First-principles data

DFT-PBEsol run on Cd2Zn4S3Te3 in P3m1, trigonal (remark: without LO-TO splitting) finished: ω_max(Γ) = 319 cm⁻¹
DFT-HSE06 run on ReIr5 in Cmmm, -1.5% biaxial strain in the (001) plane (remark: without LO-TO splitting) finished: ω_max(Γ) = 228 cm⁻¹
DFT-PBEsol run on Zr4TiNbN6 in P3m1 (remark: without LO-TO splitting) finished: ω_max(Γ) = 543 cm⁻¹
DFT-PBEsol run on Rb3Cl2Br in P-3m1, trigonal (remark: without LO-TO splitting) finished: ω_max(Γ) = 148 cm⁻¹
rVV10 run on CaAl2S4 in R-3m (remark: without LO-TO splitting) finished: ω_max(Γ) = 567 cm⁻¹
PET-MAD-S 1.6 (machine-learned potential) run on LaGeAl3 in I4mm, tetragonal (remark: without LO-TO splitting) finished: ω_max(Γ) = 348 cm⁻¹
DFT-PBEsol run on Al2SSe2 in Cm, monoclinic (remark: without LO-TO splitting) finished: ω_max(Γ) = 425 cm⁻¹
PET-OMAD-S (machine-learned potential) run on CaZnGa2Al in I-4m2, tetragonal, (001) plane strained biaxially by +1.5% (remark: without LO-TO splitting) finished: ω_max(Γ) = 259 cm⁻¹